Computed values

Task: estimate the LDA on r2SCAN+rVV10 geometries result for a freestanding HfO2 thin film with (111) orientation and 5 cation layers derived from the R3 bulk structure (indexed on a 5.1 × 5.1 × 5.1 Å cell, with 2 H2O taken up on each face per 44 Å² cell, faces named by its polarization as cut) (remark: not checked against measurements; the film left that phase as it relaxed, and what it became depends on the search).
Answer: surface excess energy per unit area relative to the parent crystal and gaseous H2O at 0 K, averaged over both sides -0.028 J m-2 and energy with respect to the bulk monoclinic (P21/c) phase and isolated H2O at 0 K 175.2 meV per cation

Task: estimate the PBEsol on r2SCAN+rVV10 geometries result for a free-standing (011) slab of polar orthorhombic (Pca21) ZrO2 with 8 cation layers (polar axis c, with 1 × (O replaced by 2 F) on each face per 38 Å² cell, faces named by its polarization as cut) (remark: not checked against measurements; the film left that phase as it relaxed, and what it became depends on the search).
Answer: slab excess energy over the bulk crystal and isolated HF and H2O at 0 K, divided by the combined area of both faces 0.371 J m-2, relative energy (references: monoclinic P21/c bulk, free HF and free H2O, 0 K) 161.9 meV per cation and difference in vacuum energy level, positively poled face minus negatively poled face -0.09 eV